AgAuIn4 (P4/mmm)
functional: DFT-PBEsol
lowest optical phonon at the zone centre (negative if imaginary): 54.04 cm⁻¹
resistivity from phonons at 300 K (in the basal plane): 8.221 μΩ cm
resistivity from phonons at 300 K (along c): 8.520 μΩ cm
electron-phonon coupling constant λ: 0.412
electrons' mean free path at 300 K: 14.09 nm

Ag₂CsCl₂I (P2₁/m, no. 11)
functional: DFT-r2SCAN
lowest optical phonon at the zone centre (negative if imaginary): 23.79 cm⁻¹
mean electronic relative permittivity: 3.297
long-wavelength refractive index (mean over directions): 1.816